Relaxed structures from a DFT study of an O vacancy holding one H in amorphous In-Ta oxide (In:Ta = 5:1)

They can include metastable forms and reference structures, such as a clean host or a free molecule. Learned potentials proposed many of the starting structures, and made any amorphous part.

A periodic cell (In50O100Ta10), relaxed in r2SCAN:
160
Lattice="12.8023 0 0 0 12.8023 0 0 0 12.8023" pbc="T T T"
O 4.469 4.246 -0.001
O 5.748 1.499 0.101
O 6.279 6.719 0.075
O 4.916 9.601 0.105
O 2.127 3.131 0.211
In 10.739 5.801 0.169
O 11.483 0.934 0.294
In 7.788 2.013 0.33
O 2.976 0.603 0.432
In 0.764 1.432 0.421
Ta 4.073 2.182 0.398
O 12.042 4.124 0.369
O 8.666 5.744 0.629
In 2.61 5.416 0.697
O 9.588 3.001 1.03
O 2.743 10.527 1.01
O 8.941 0.254 1.14
O 0.415 6.208 1.134
O 2.986 7.607 1.087
O 6.378 11.524 1.237
In 7.688 7.674 1.334
In 5.941 5.109 1.358
O 0.094 10.735 1.502
O 7.007 3.348 1.879
In 0.981 8.052 1.918
O 9.613 8.252 1.854
In 10.846 10.034 1.98
In 10.528 1.485 2.116
Ta 12.683 4.565 2.202
In 4.834 10.464 2.205
O 0.976 0.4 2.349
O 4.348 2.466 2.267
O 10.787 5.474 2.302
In 8.857 4.416 2.441
O 4.207 5.597 2.401
Ta 1.767 11.475 2.379
O 12.422 2.657 2.491
O 1.767 4.508 2.493
O 6.22 8.684 2.494
In 7.952 11.907 2.644
O 7.321 5.837 3.01
O 12.097 8.599 3.014
O 3.499 11.863 3.227
In 10.523 7.26 3.448
O 9.568 10.847 3.361
O 7.834 1.037 3.464
In 6.134 2.162 3.466
In 3.493 3.941 3.631
In 3.734 7.203 3.681
O 1.701 7.486 3.836
O 1.404 10.293 3.769
O 4.174 9.297 3.922
O 10.604 0.765 4.02
O 9.622 3.218 4.046
O 6.553 10.924 4.006
In 0.581 1.571 4.126
O 12.482 5.137 4.08
Ta 6.423 8.935 4.389
O 2.502 2.369 4.45
O 5.473 3.781 4.559
O 8.081 8.227 4.63
In 6.562 5.502 4.993
O 5.426 7.292 5.046
Ta 9.077 1.391 5.065
O 3.264 5.481 5.085
O 9.971 6.083 5.064
In 0.035 9.13 5.113
O 10.619 8.58 5.223
In 3.045 10.634 5.173
O 5.592 1.055 5.269
In 10.976 4.197 5.334
In 1.221 5.838 5.275
O 11.906 11.005 5.327
O 1.516 0.042 5.365
In 3.462 0.938 5.546
O 12.517 2.748 5.519
In 9.875 10.761 5.532
O 8.451 12.4 5.659
O 7.814 2.619 5.846
In 6.296 11.867 6.001
O 5.878 9.663 6.13
O 0.262 7.371 6.201
Ta 9.327 7.54 6.306
O 4.147 11.918 6.353
O 7.79 6.351 6.463
O 10.191 1.625 6.629
O 1.552 10.076 6.571
In 0.231 11.98 6.744
In 6.009 2.664 6.773
O 8.858 9.384 6.931
O 5.719 4.762 7.041
O 3.869 2.464 7.069
O 1.508 4.722 7.102
In 3.579 4.733 7.16
O 11.53 4.488 7.346
In 4.935 8.268 7.313
In 0.317 3.029 7.476
O 10.63 11.782 7.689
O 3.681 6.762 7.804
O 12.488 0.966 7.877
O 10.124 6.868 7.851
O 11.789 9.216 7.928
In 12.321 7.122 8.046
O 6.629 11.466 8.081
In 7.026 5.812 8.33
Ta 10.361 0.906 8.369
O 3.879 9.642 8.484
O 6.583 7.904 8.563
O 8.55 0.867 8.713
In 7.731 9.757 8.658
In 1.847 9.813 8.754
O 0.447 11.391 8.835
In 3.725 1.766 9.032
O 5.879 2.482 9.014
O 1.632 2.319 9.109
O 8.396 4.42 9.106
In 10.493 4.759 9.114
Ta 11.264 10.517 9.098
In 4.95 11.236 9.241
O 10.788 2.505 9.361
O 1.296 7.86 9.373
O 3.293 12.583 9.427
O 3.441 4.489 9.498
O 12.146 5.986 9.74
In 2.941 6.543 9.728
In 7.893 2.432 9.844
O 9.529 9.949 9.787
In 0.354 0.625 9.885
O 11.088 12.511 10.12
O 6.104 5.734 10.225
O 6.386 9.796 10.424
O 12.158 9.643 10.562
In 5.162 3.937 10.711
O 8.34 7.359 10.821
In 1.805 3.584 10.883
In 6.206 7.758 10.961
O 2.587 10.161 11.036
O 3.759 2.307 11.086
O 3.986 7.733 11.128
O 10.101 4.658 11.235
In 0.179 7.314 11.186
O 0.133 2.286 11.276
O 5.138 11.857 11.312
In 8.065 5.366 11.409
O 1.818 5.704 11.445
O 9.115 1.661 11.457
In 3.087 12.177 11.544
O 7.095 3.487 11.558
O 7.983 11.879 11.563
In 9.591 8.885 11.651
O 0.958 12.449 11.713
In 10.912 2.785 11.885
In 9.931 12.525 12.037
O 11.177 7.622 12.187
In 0.074 10.579 12.225
Ta 6.613 10.883 12.179
Ta 3.226 8.924 12.421
O 1.099 8.688 12.592
O 7.761 9.346 12.706
O 10.631 10.572 12.704

A periodic cell (HIn50O99Ta10, charge +1), relaxed in r2SCAN:
160
Lattice="12.8023 0 0 0 12.8023 0 0 0 12.8023" pbc="T T T"
O 4.447 4.245 0.02
O 5.725 1.499 0.099
O 6.245 6.726 0.074
O 2.115 3.1 0.23
In 10.69 5.864 0.191
O 11.463 0.967 0.292
In 7.77 2.025 0.328
Ta 4.052 2.177 0.428
O 12.038 4.213 0.37
O 2.975 0.57 0.531
In 0.723 1.479 0.463
O 8.627 5.752 0.64
In 2.594 5.459 0.694
O 9.585 3.024 1.028
O 2.855 7.74 1.024
O 8.932 0.274 1.128
O 3.129 10.507 1.119
O 0.42 6.309 1.197
O 6.389 11.522 1.207
In 7.658 7.708 1.292
O 0.523 10.261 1.287
In 5.919 5.124 1.381
O 7 3.357 1.877
O 9.595 8.198 1.854
In 10.785 9.961 1.925
In 0.961 8.155 2.017
In 10.515 1.507 2.116
Ta 12.678 4.608 2.192
O 0.836 0.217 2.298
O 4.358 2.486 2.277
O 10.773 5.498 2.319
In 4.933 10.532 2.326
O 12.49 2.649 2.425
In 8.841 4.43 2.442
O 4.153 5.681 2.363
Ta 1.893 11.453 2.352
O 1.763 4.54 2.468
O 6.225 8.705 2.515
In 7.963 11.917 2.627
O 7.303 5.83 3.034
O 12.028 8.651 3.059
O 9.571 10.838 3.327
O 3.497 11.946 3.309
O 7.835 1.038 3.453
In 6.147 2.186 3.483
In 10.478 7.263 3.491
In 3.467 3.952 3.611
In 3.725 7.218 3.749
O 1.409 10.325 3.732
O 1.693 7.53 3.884
O 10.62 0.78 4.016
O 9.634 3.217 4.029
O 4.174 9.315 3.98
O 6.531 10.931 3.992
In 0.546 1.531 4.097
O 12.478 5.12 4.08
O 2.475 2.341 4.375
Ta 6.429 8.903 4.423
O 5.433 3.803 4.535
O 8.099 8.225 4.64
In 6.572 5.477 5.014
O 5.444 7.277 5.046
Ta 9.076 1.397 5.051
O 3.246 5.482 5.074
O 9.972 6.081 5.113
In 0.001 9.143 5.135
In 3.029 10.659 5.189
O 5.585 1.058 5.267
In 10.974 4.189 5.34
In 1.204 5.839 5.278
O 10.601 8.587 5.259
O 11.89 11.022 5.325
O 1.501 0.048 5.375
In 3.449 0.947 5.515
O 12.515 2.738 5.507
In 9.861 10.751 5.507
O 8.453 12.397 5.636
O 7.788 2.635 5.79
In 6.289 11.88 5.99
O 0.221 7.361 6.184
O 5.905 9.662 6.154
Ta 9.319 7.537 6.35
O 4.138 11.931 6.374
O 7.774 6.369 6.487
O 1.522 10.063 6.52
O 10.163 1.637 6.627
In 0.187 12.028 6.739
In 6.007 2.643 6.788
O 8.86 9.392 6.947
O 3.852 2.472 7.044
O 5.724 4.743 7.031
O 1.51 4.741 7.105
In 3.586 4.739 7.146
O 11.538 4.517 7.351
In 4.921 8.324 7.376
In 0.318 3.046 7.462
O 10.639 11.787 7.689
O 3.704 6.771 7.795
O 12.465 0.992 7.876
O 10.113 6.87 7.898
O 11.831 9.203 7.934
In 12.314 7.056 8.028
O 6.625 11.49 8.065
In 6.992 5.811 8.342
Ta 10.338 0.919 8.371
O 6.576 7.912 8.585
In 1.758 9.745 8.62
O 3.823 9.673 8.563
O 8.529 0.868 8.71
In 7.739 9.785 8.656
O 0.459 11.399 8.818
In 3.701 1.807 9.02
O 5.862 2.47 9.01
O 1.61 2.339 9.111
O 8.373 4.419 9.105
In 10.468 4.755 9.12
Ta 11.282 10.522 9.073
In 4.942 11.297 9.209
O 10.754 2.518 9.344
O 1.288 7.812 9.284
O 3.296 12.618 9.442
O 3.454 4.469 9.476
In 2.941 6.525 9.716
In 7.875 2.434 9.848
O 12.146 5.955 9.753
O 9.561 9.954 9.778
In 0.32 0.692 9.886
O 11.097 12.521 10.12
O 6.081 5.736 10.238
O 6.464 9.82 10.4
O 12.192 9.649 10.554
In 5.139 3.934 10.739
In 1.79 3.575 10.902
O 8.32 7.374 10.858
In 6.188 7.779 10.942
O 3.726 2.282 11.103
O 3.966 7.775 11.059
O 10.077 4.701 11.245
In 0.185 7.272 11.15
O 0.083 2.349 11.281
O 5.121 11.803 11.312
In 8.033 5.374 11.417
O 2.398 10.228 11.359
O 9.11 1.694 11.457
O 1.851 5.656 11.451
O 8.017 11.91 11.517
O 7.072 3.488 11.56
In 9.621 8.892 11.614
In 3.11 12.278 11.552
O 0.971 12.575 11.71
In 10.886 2.841 11.911
In 9.945 12.561 12.034
In 0.162 10.673 12.102
Ta 6.665 10.891 12.148
O 11.192 7.665 12.2
H 1.17 8.332 12.207
Ta 3.395 8.974 12.449
O 5.147 9.433 12.746
O 7.889 9.426 12.739
O 10.765 10.642 12.735

A periodic cell (HIn50O99Ta10, charge +1), relaxed in HSE06:
160
Lattice="12.8023 0 0 0 12.8023 0 0 0 12.8023" pbc="T T T"
O 4.417 4.252 0.027
O 5.733 1.518 0.089
O 6.277 6.681 0.083
O 2.108 3.005 0.205
In 10.713 5.852 0.193
O 11.455 0.976 0.304
In 7.765 2.04 0.334
In 0.708 1.451 0.44
Ta 4.05 2.159 0.42
O 12.039 4.197 0.384
O 3.05 0.514 0.515
O 8.666 5.753 0.63
In 2.602 5.488 0.673
O 9.581 3.028 1.035
O 2.833 7.719 0.983
O 8.917 0.298 1.147
O 0.389 6.316 1.228
O 0.665 10.245 1.245
O 3.229 10.46 1.153
O 6.427 11.473 1.207
In 7.654 7.671 1.326
In 5.899 5.104 1.392
O 6.997 3.362 1.881
O 9.573 8.156 1.917
In 10.673 9.931 1.931
In 0.959 8.159 2.001
In 10.511 1.525 2.12
Ta 12.688 4.6 2.186
O 0.898 0.224 2.272
O 4.356 2.494 2.263
O 10.786 5.477 2.325
Ta 1.934 11.447 2.325
In 8.842 4.434 2.437
O 1.778 4.514 2.395
O 4.145 5.701 2.359
In 4.972 10.536 2.361
O 12.483 2.643 2.45
O 6.239 8.705 2.532
In 7.948 11.945 2.643
O 7.308 5.821 3.019
O 12.028 8.702 3.021
O 9.518 10.832 3.342
O 3.522 11.928 3.303
O 7.771 1.039 3.478
In 6.115 2.204 3.495
In 10.559 7.237 3.488
In 3.463 3.975 3.59
O 1.405 10.38 3.73
In 3.712 7.213 3.758
O 1.687 7.545 3.862
O 10.517 0.767 3.991
O 9.611 3.23 4.047
O 4.169 9.296 3.99
O 6.511 10.928 4.01
In 0.615 1.568 4.081
O 12.513 5.104 4.078
O 2.52 2.354 4.375
Ta 6.396 8.89 4.443
O 5.422 3.84 4.503
O 8.059 8.221 4.69
In 6.581 5.478 5.002
O 5.441 7.25 5.012
Ta 9.032 1.399 5.056
O 3.216 5.49 5.062
O 10.015 6.086 5.103
In 12.794 9.184 5.114
O 10.597 8.588 5.229
In 3.039 10.659 5.166
O 5.57 1.083 5.301
In 10.986 4.171 5.327
In 1.194 5.87 5.293
O 1.492 0.108 5.406
O 11.859 11.033 5.367
O 12.51 2.708 5.498
In 9.833 10.752 5.504
In 3.451 0.966 5.554
O 8.425 12.395 5.644
O 7.759 2.646 5.793
In 6.268 11.88 5.99
O 0.22 7.403 6.175
O 5.849 9.643 6.157
Ta 9.313 7.53 6.308
O 4.13 11.932 6.341
O 7.808 6.31 6.471
O 1.524 10.082 6.486
O 10.126 1.621 6.629
In 0.176 12.061 6.736
In 6.001 2.66 6.812
O 8.875 9.388 6.936
O 5.708 4.754 7.029
O 3.849 2.486 7.068
O 1.512 4.723 7.077
In 3.579 4.761 7.15
O 11.523 4.476 7.343
In 0.319 3.042 7.445
In 4.902 8.342 7.431
O 10.622 11.803 7.728
O 3.68 6.789 7.806
O 12.444 1.007 7.89
O 10.111 6.891 7.86
In 12.277 7.119 8.008
O 11.849 9.242 7.958
O 6.619 11.444 8.052
In 6.999 5.806 8.331
Ta 10.316 0.928 8.372
O 6.588 7.901 8.55
In 1.74 9.747 8.563
O 3.803 9.706 8.579
In 7.755 9.758 8.643
O 8.519 0.879 8.74
O 0.469 11.415 8.8
In 3.71 1.833 9.035
O 5.872 2.491 9.011
O 1.609 2.335 9.12
O 8.385 4.434 9.114
In 10.477 4.752 9.112
Ta 11.287 10.555 9.095
In 4.972 11.287 9.23
O 10.729 2.517 9.346
O 1.285 7.832 9.262
O 3.451 4.489 9.478
O 3.373 12.644 9.462
O 12.113 6.017 9.718
In 2.915 6.528 9.727
O 9.577 9.932 9.774
In 0.295 0.713 9.892
In 7.878 2.457 9.856
O 11.1 12.519 10.146
O 6.087 5.738 10.223
O 6.513 9.78 10.399
O 12.201 9.684 10.576
In 5.137 3.963 10.749
O 8.301 7.348 10.83
In 1.791 3.557 10.912
In 6.183 7.754 10.961
O 3.751 2.315 11.1
In 0.148 7.327 11.105
O 3.96 7.762 11.056
O 10.1 4.699 11.241
O 0.057 2.356 11.27
O 5.149 11.746 11.322
In 8.052 5.371 11.423
O 2.423 10.234 11.413
O 9.098 1.695 11.474
O 1.834 5.625 11.453
O 8.047 11.852 11.548
In 3.137 12.262 11.536
O 7.073 3.508 11.557
In 9.591 8.847 11.577
O 0.987 12.585 11.698
In 10.874 2.84 11.914
In 0.153 10.704 12.123
In 9.936 12.568 12.067
O 11.16 7.655 12.182
H 1.162 8.297 12.183
Ta 6.689 10.838 12.156
Ta 3.421 8.976 12.459
O 5.196 9.366 12.707
O 7.925 9.377 12.755
O 10.8 10.669 12.793

A periodic cell (In50O100Ta10), relaxed in HSE06:
160
Lattice="12.8023 0 0 0 12.8023 0 0 0 12.8023" pbc="T T T"
O 5.757 1.52 0.085
O 6.306 6.698 0.092
O 4.895 9.595 0.126
O 2.128 3.1 0.186
In 10.766 5.792 0.178
O 11.488 0.937 0.296
In 7.789 2.024 0.337
O 3.011 0.597 0.387
In 0.776 1.407 0.393
Ta 4.083 2.187 0.381
O 12.033 4.099 0.394
O 8.704 5.744 0.622
In 2.604 5.403 0.675
O 9.585 2.991 1.048
O 2.958 7.564 1.044
O 2.706 10.473 1.042
O 8.93 0.265 1.149
O 0.381 6.192 1.143
O 6.395 11.489 1.246
In 5.935 5.099 1.365
In 7.704 7.652 1.354
O 0.073 10.772 1.504
O 7.007 3.353 1.88
In 0.98 8.014 1.908
O 9.619 8.242 1.878
In 10.837 10.025 1.976
In 10.535 1.478 2.107
O 4.354 2.472 2.248
Ta 12.683 4.548 2.209
In 4.837 10.449 2.202
O 1.017 0.413 2.333
O 10.797 5.462 2.316
In 8.863 4.41 2.439
O 4.207 5.596 2.397
Ta 1.754 11.465 2.383
O 12.411 2.652 2.522
O 1.772 4.49 2.453
O 6.24 8.682 2.498
In 7.947 11.915 2.655
O 7.338 5.826 2.999
O 12.113 8.608 3.001
O 3.497 11.828 3.202
O 9.562 10.846 3.347
In 10.562 7.254 3.439
O 7.788 1.03 3.478
In 6.115 2.172 3.473
In 3.496 3.952 3.617
In 3.733 7.181 3.685
O 1.713 7.475 3.813
O 1.377 10.328 3.798
O 4.165 9.275 3.897
O 10.528 0.763 3.996
O 6.547 10.912 4.018
In 0.635 1.603 4.115
O 9.592 3.237 4.081
O 12.511 5.117 4.088
O 2.545 2.369 4.439
Ta 6.397 8.924 4.39
O 5.476 3.804 4.539
O 8.051 8.228 4.66
In 6.573 5.504 4.978
O 5.428 7.266 5.002
Ta 9.046 1.392 5.064
O 3.246 5.476 5.079
O 10.009 6.098 5.056
In 0.016 9.161 5.12
O 10.613 8.59 5.199
In 3.06 10.612 5.154
O 5.578 1.071 5.29
In 10.987 4.187 5.327
In 1.218 5.861 5.284
O 1.505 0.098 5.396
O 11.88 11.013 5.377
O 12.514 2.725 5.514
In 9.851 10.759 5.513
In 3.463 0.948 5.573
O 8.433 12.39 5.652
O 7.79 2.601 5.862
In 6.282 11.86 5.991
O 5.796 9.643 6.109
O 0.271 7.402 6.199
Ta 9.32 7.539 6.273
O 4.142 11.913 6.303
O 7.815 6.307 6.447
O 10.165 1.6 6.627
O 1.564 10.095 6.56
In 0.232 12.004 6.746
In 5.998 2.678 6.785
O 8.865 9.383 6.918
O 5.708 4.77 7.043
O 3.869 2.472 7.086
O 1.515 4.707 7.078
In 3.577 4.758 7.163
O 11.519 4.451 7.342
In 4.927 8.294 7.371
In 0.322 3.025 7.458
O 10.614 11.795 7.729
O 3.679 6.78 7.82
O 10.127 6.892 7.815
O 12.472 0.977 7.892
In 12.29 7.172 8.029
O 11.804 9.249 7.95
O 6.624 11.411 8.06
In 7.035 5.809 8.319
Ta 10.345 0.911 8.369
O 6.609 7.899 8.533
O 3.867 9.671 8.514
O 8.544 0.882 8.738
In 7.755 9.734 8.656
In 1.834 9.82 8.726
O 0.457 11.41 8.826
In 3.733 1.789 9.041
O 5.891 2.509 9.017
O 1.632 2.32 9.114
O 8.416 4.443 9.12
In 10.513 4.747 9.114
Ta 11.266 10.544 9.117
In 4.984 11.228 9.264
O 10.771 2.501 9.366
O 1.304 7.88 9.375
O 3.366 12.605 9.433
O 3.442 4.514 9.504
O 12.126 6.034 9.706
In 2.935 6.554 9.742
O 9.542 9.934 9.79
In 0.325 0.645 9.892
In 7.903 2.455 9.85
O 11.085 12.513 10.142
O 6.118 5.745 10.213
O 6.407 9.763 10.434
O 12.168 9.675 10.575
In 5.175 3.962 10.708
O 8.341 7.353 10.829
In 1.812 3.579 10.878
In 6.218 7.737 10.992
O 3.782 2.342 11.076
O 3.987 7.741 11.133
O 2.58 10.169 11.067
O 10.135 4.652 11.236
In 0.162 7.347 11.156
O 0.126 2.294 11.272
O 5.152 11.815 11.323
In 8.102 5.368 11.409
O 1.796 5.692 11.438
O 9.11 1.665 11.474
In 3.101 12.176 11.516
O 7.108 3.511 11.552
O 7.989 11.843 11.59
In 9.587 8.877 11.652
O 0.967 12.456 11.7
In 10.91 2.779 11.895
In 9.918 12.525 12.057
O 11.165 7.604 12.163
In 0.081 10.591 12.238
Ta 6.622 10.849 12.193
Ta 3.209 8.923 12.428
O 1.079 8.685 12.593
O 7.763 9.312 12.713
O 10.623 10.567 12.712
O 4.462 4.253 12.799

A periodic cell (HIn50O99Ta10, net moment 1 μB), relaxed in r2SCAN:
160
Lattice="12.8023 0 0 0 12.8023 0 0 0 12.8023" pbc="T T T"
O 5.794 1.438 0.15
O 4.506 4.139 0.072
O 6.006 6.71 0.118
In 12.311 9.958 0.073
O 11.412 1.065 0.227
O 2.193 2.823 0.162
O 4.775 9.756 0.202
In 0.631 1.461 0.33
In 7.809 1.994 0.326
O 12.072 4.335 0.273
Ta 4.051 1.954 0.441
In 10.529 6.105 0.373
O 3.239 0.208 0.583
O 8.418 5.595 0.61
In 2.917 5.546 0.676
O 2.234 10.4 0.68
O 9.582 3.079 0.991
O 2.799 7.708 1.048
O 0.186 6.487 1.115
O 8.977 0.302 1.159
In 7.523 7.593 1.22
O 6.54 11.507 1.231
In 6.054 4.995 1.342
O 9.546 7.946 1.431
O 12.728 11.48 1.501
O 7.066 3.248 1.955
Ta 1.973 11.741 2.025
In 10.549 1.622 2.093
Ta 12.66 4.712 2.083
In 0.881 8.186 2.104
O 1.824 4.665 2.249
O 1.271 0.699 2.284
O 4.328 2.375 2.288
In 5.062 10.443 2.277
O 12.429 2.768 2.398
O 10.769 5.411 2.362
O 4.317 5.684 2.402
In 8.902 4.422 2.507
O 6.24 8.605 2.528
In 8.15 11.812 2.617
O 3.649 11.811 2.996
O 7.33 5.746 3.081
O 12.078 9.04 3.206
In 11.632 11.312 3.243
In 10.062 8.422 3.337
O 9.636 10.566 3.44
O 7.838 0.901 3.508
In 6.132 2.064 3.458
In 3.515 3.989 3.526
O 1.406 10.652 3.489
In 3.722 7.233 3.722
O 10.696 0.427 3.766
O 4.204 9.285 3.946
In 0.712 1.74 4.032
O 9.762 3.003 3.998
O 12.656 5.047 4.045
O 1.671 7.638 3.977
O 6.625 10.825 3.959
Ta 6.499 8.85 4.424
O 2.578 2.496 4.531
O 5.471 3.716 4.528
O 8.223 8.185 4.521
Ta 9.11 1.309 5.035
In 6.541 5.434 5.012
O 3.279 5.506 5.033
In 2.922 10.677 4.986
O 10.059 6.027 5.135
O 5.466 7.263 5.068
O 1.529 0.124 5.348
O 5.636 1.022 5.309
In 11.096 4.207 5.252
In 1.242 5.825 5.334
In 0.036 9.014 5.27
O 11.881 11.045 5.322
O 10.646 8.633 5.402
O 12.503 2.656 5.5
In 3.486 0.959 5.576
O 8.477 12.289 5.635
O 7.905 2.475 5.86
In 9.849 10.693 5.951
In 6.308 11.797 5.966
O 6.022 9.591 6.136
O 4.146 11.843 6.15
O 0.232 7.263 6.334
Ta 9.45 7.317 6.353
O 10.285 1.336 6.513
O 7.769 6.368 6.486
O 1.489 10.079 6.456
In 6.079 2.572 6.806
In 0.281 12.036 6.753
O 5.78 4.671 7.004
O 8.826 9.193 7.037
O 3.927 2.428 7.086
O 1.578 4.644 7.082
In 3.631 4.65 7.131
O 11.56 4.391 7.322
In 4.955 8.24 7.295
In 0.349 2.992 7.461
O 10.669 11.668 7.728
O 3.797 6.653 7.809
O 12.473 0.987 7.896
O 10.228 6.754 7.95
O 6.639 11.4 8.044
In 12.424 7.093 8.242
O 11.961 9.179 8.175
In 6.976 5.78 8.345
O 3.823 9.622 8.326
Ta 10.348 0.849 8.374
O 8.519 0.827 8.606
O 6.542 7.853 8.626
In 7.75 9.696 8.722
In 1.803 9.755 8.782
O 0.523 11.434 8.787
In 3.786 1.717 9.045
O 5.931 2.431 8.996
O 1.699 2.272 9.095
O 8.398 4.417 9.113
In 10.536 4.727 9.1
O 10.624 2.511 9.249
In 4.946 11.145 9.19
Ta 11.365 10.533 9.307
O 3.357 12.527 9.293
O 1.365 7.763 9.39
O 3.485 4.415 9.532
In 3.01 6.485 9.727
In 7.937 2.383 9.82
O 12.338 5.742 9.794
O 9.595 9.914 9.834
In 0.359 0.669 9.888
O 11.065 12.571 10.061
O 6.099 5.676 10.26
O 6.326 9.798 10.392
In 5.17 3.863 10.791
O 12.315 10.066 10.819
In 1.845 3.487 10.898
O 8.307 7.345 10.921
O 2.707 10.11 10.872
In 6.194 7.735 10.983
O 3.838 2.165 11.118
O 3.998 7.702 11.148
O 0.008 2.453 11.156
O 10.127 4.819 11.247
In 8.085 5.292 11.312
O 5.125 11.881 11.258
O 9.141 1.676 11.439
In 0.258 6.866 11.435
In 3.048 12.149 11.418
O 7.105 3.421 11.548
O 1.983 5.552 11.548
O 7.979 11.89 11.52
O 1.118 12.764 11.667
In 9.453 8.93 11.767
In 10.869 2.95 11.917
O 11.227 7.725 12.04
H 1.269 8.324 12.004
Ta 6.577 10.957 12.143
In 9.951 12.54 12.054
Ta 3.204 8.98 12.359
O 7.502 9.277 12.636
O 10.326 10.589 12.734

A periodic cell (HIn50O99Ta10, net moment 1 μB), relaxed in HSE06:
160
Lattice="12.8023 0 0 0 12.8023 0 0 0 12.8023" pbc="T T T"
O 5.785 1.459 0.129
O 2.179 2.823 0.14
O 4.476 4.164 0.061
O 6.115 6.648 0.114
In 12.294 9.973 0.077
O 11.416 1.062 0.229
O 4.78 9.7 0.221
In 0.637 1.446 0.313
In 7.799 1.994 0.312
O 12.036 4.343 0.325
Ta 4.048 1.974 0.417
In 10.63 6.168 0.486
O 3.229 0.238 0.552
O 8.564 5.626 0.599
In 2.858 5.53 0.66
O 2.249 10.406 0.676
O 9.566 3.043 0.998
O 2.739 7.686 1.006
O 8.959 0.302 1.154
In 7.583 7.556 1.247
O 6.565 11.463 1.23
O 0.071 6.497 1.253
In 5.999 4.985 1.369
O 9.591 7.943 1.504
O 12.729 11.461 1.52
O 7.051 3.256 1.932
Ta 1.984 11.744 2.023
In 10.547 1.606 2.087
Ta 12.637 4.683 2.133
In 0.859 8.18 2.131
O 1.804 4.647 2.235
O 1.27 0.693 2.275
O 4.335 2.4 2.261
In 5.086 10.416 2.269
O 12.41 2.743 2.437
O 4.27 5.695 2.382
In 8.887 4.405 2.473
O 10.758 5.328 2.454
O 6.284 8.592 2.526
In 8.146 11.826 2.626
O 3.674 11.788 2.934
O 7.323 5.734 3.046
O 12.096 9.075 3.251
In 11.634 11.333 3.263
In 10.07 8.486 3.376
O 9.641 10.593 3.424
O 7.806 0.904 3.517
In 6.117 2.077 3.457
In 3.502 3.994 3.515
O 1.429 10.695 3.502
O 10.654 0.42 3.75
In 3.722 7.218 3.733
O 4.213 9.267 3.918
In 0.733 1.747 4.038
O 9.723 3 4.029
O 1.693 7.641 3.97
O 6.625 10.81 3.963
O 12.69 5.018 4.088
Ta 6.494 8.839 4.419
O 2.604 2.48 4.502
O 5.473 3.747 4.479
O 8.221 8.187 4.538
Ta 9.088 1.315 5.037
In 6.544 5.433 4.992
O 3.272 5.499 5.029
O 5.475 7.244 5.025
In 2.944 10.646 4.968
In 11.092 4.198 5.236
O 10.09 6.042 5.165
O 5.624 1.045 5.324
In 1.252 5.839 5.349
In 0.024 9.046 5.294
O 11.872 11.072 5.341
O 1.53 0.166 5.377
O 10.642 8.656 5.424
O 12.489 2.635 5.494
In 3.488 0.968 5.591
O 8.456 12.275 5.627
O 7.886 2.446 5.889
In 9.843 10.713 5.982
In 6.3 11.787 5.957
O 5.966 9.57 6.116
O 4.15 11.843 6.087
O 0.269 7.296 6.33
Ta 9.428 7.321 6.335
O 1.503 10.093 6.437
O 10.267 1.298 6.504
O 7.767 6.337 6.466
In 6.072 2.569 6.834
In 0.301 12.046 6.755
O 5.766 4.664 6.995
O 8.806 9.205 7.026
O 3.923 2.427 7.105
O 1.589 4.619 7.06
In 3.631 4.663 7.139
O 11.556 4.386 7.301
In 4.953 8.259 7.339
In 0.336 2.989 7.44
O 10.661 11.663 7.745
O 3.792 6.669 7.814
O 12.48 0.981 7.896
O 10.204 6.771 7.93
O 6.625 11.356 8.032
In 12.378 7.118 8.193
O 11.963 9.194 8.182
In 6.982 5.764 8.333
Ta 10.34 0.841 8.368
O 3.822 9.646 8.353
O 8.524 0.835 8.635
O 6.556 7.838 8.606
In 7.759 9.676 8.721
In 1.807 9.763 8.793
O 0.53 11.429 8.778
O 5.932 2.439 9.005
In 3.778 1.74 9.063
O 1.688 2.293 9.108
O 8.398 4.404 9.074
In 10.53 4.706 9.071
O 10.647 2.495 9.205
In 4.972 11.143 9.222
Ta 11.377 10.547 9.314
O 3.416 12.547 9.322
O 1.362 7.769 9.377
O 3.483 4.449 9.556
O 12.307 5.788 9.732
In 3.015 6.501 9.735
In 7.945 2.408 9.82
O 9.61 9.908 9.817
In 0.331 0.712 9.892
O 11.069 12.569 10.06
O 6.126 5.676 10.247
O 6.353 9.761 10.397
In 5.187 3.891 10.797
O 12.322 10.058 10.821
In 1.831 3.506 10.898
O 8.319 7.34 10.892
O 2.699 10.097 10.887
In 6.216 7.704 10.994
O 3.854 2.209 11.115
O 12.797 2.474 11.169
O 10.147 4.768 11.177
O 4.011 7.692 11.164
In 8.144 5.303 11.339
In 0.242 6.956 11.291
O 5.122 11.812 11.291
O 9.138 1.677 11.438
In 3.048 12.135 11.417
O 7.124 3.452 11.546
O 1.917 5.571 11.541
O 7.972 11.86 11.528
O 1.132 12.789 11.632
In 9.463 8.917 11.728
In 10.863 2.966 11.947
O 11.231 7.725 12.039
H 1.232 8.327 12.016
In 9.932 12.548 12.057
Ta 6.596 10.906 12.152
Ta 3.198 8.972 12.37
O 7.533 9.237 12.643
O 10.324 10.587 12.688
